Computed values

When ScGa2Al3N6 [C2/m, No. 12] is calculated with r2SCAN meta-GGA, the calculated minimum vertical band gap is 3.513 eV.